First-principles data

Within DFT-r2SCAN, La on Hf's site next to Mg on Hf's site in HfO2 (space group Pca21) (in its lowest form at each charge) (remark: the pair may not be bound; not checked against measurements) is found to have a lowest eigenvalue of the elastic dipole tensor in charge state -3, with the Fermi level at the VBM (positive for lattice expansion) of 13.5 eV, an intermediate principal value of the elastic dipole tensor (positive = expansive) for charge state -3, Fermi level at the VBM of 24.6 eV and a most positive principal value of the elastic dipole tensor for charge state -3, Fermi level pinned at the VBM (positive for an expansive defect) of 31.3 eV.
Zr(NMe2)4 adsorbed on hydroxylated wurtzite ZnO(0001), with 5.6 bridging OH per nm² (adsorbed as the whole molecule, 0.92 per square nanometre) was studied in RPBE-D3//r2SCAN+rVV10 (remark: not checked against measurements; the slab has an unscreened polarization field; a bond of the surface opens), where its adsorption energy, negative when adsorption is favourable equals -3.31 eV.